| compound | space group | theory | modulus of elasticity in shear [GPa] | Young's modulus (Y) [GPa] |
|---|---|---|---|---|
| Ca3(O3)(SeO3)3 | P1 | r2SCAN | 21 | 52 |
| Li$_2$Mn$_5$Al$_3$ | #166 | r2SCAN | 53 | 126 |
| Ga2IrO6 | P21212 | r2SCAN | 88 | 231 |
| Y$_2$CoRu$_3$ | #166 | r2SCAN | 37 | 102 |